Within PBEsol, a two-dimensional structure of Hf₂Zr₂Te₅Se₃ is found to have a calculated band gap of 0.00 eV. Within r2SCAN, the rutile tungsten dioxide(0 0 1) surface [P4₂/mnm] (t_film = 6.7 Å) is found to have a work function of 3.97 eV. When WO2 (P21/c) is measured, the work function is 4.95 eV. Within WC, the palladium monosilicide(0 0 1) surface [Pmmn] (t_film = 15.0 Å) (remark: doubtful: it includes the strain energy of another functional's geometry) is found to have a surface energy of 1.18 J/m2. Ir2PdNiSiGe3 [Pm] was studied in PBEsol, where its density of states within about 0.4 eV of the Fermi level equals 0.272 states/eV per atom and its energy of mixing from Ir2PdNiSi4 and Ir2PdNiGe4 in the Pm structure equals -6.904 meV/atom. Sn₂Sb₂Se₅ [Cm] was studied in PBEsol, where its lattice constant a equals 12.98 Å, its lattice constant b equals 5.822 Å, its lattice constant c equals 9.193 Å, its density equals 5.898 g/cm³, its mean distance to the nearest neighbour equals 2.775 Å and its mean distance from Sb to its 6 nearest neighbours equals 2.881 Å. Within PBEsol, MnFe₃ [P4/mmm] is found to have a lattice constant a of 2.766 Å and a lattice constant c of 5.620 Å. Within r2SCAN, the TaMoC₂(1 0 0) surface [Imm2] (t_film = 7.4 Å) (remark: doubtful: it includes the strain energy of another functional's geometry) is found to have a surface energy of 3.05 J/m2. Within PBE+D3(BJ), a two-dimensional structure of In₄TeSSe₂ [Cm] (layer number N = 1) (remark: doubtful) is found to have an electron affinity of 4.50 eV.